First-principles data

[r2SCAN] rhombohedral Hf2Mn3Ni (R-3m): Hf-projected spin moment magnitude from a calculation with spin-orbit coupling = 0.65 μB, Mn-projected spin moment magnitude from a calculation with spin-orbit coupling = 3.13 μB, Ni-projected spin moment magnitude from a calculation with spin-orbit coupling = 0.62 μB, net spin moment with SOC = 7.79 μB per formula unit
[r2SCAN] monoclinic Ti2PdAu2 (C2/m): V/N = 16.4 Å^3/atom
[r2SCAN] SrPtF6 (R-3): mean atoms-in-molecules (AIM) charge on Sr = 1.77 e, mean atoms-in-molecules (AIM) charge on Pt = 2.05 e, mean atoms-in-molecules (AIM) charge on F = -0.64 e
[r2SCAN] orthorhombic ZrCu2 (Cmcm): NN Cu–Cu separation = 2.60 Å, shortest Zr–Cu distance = 2.70 Å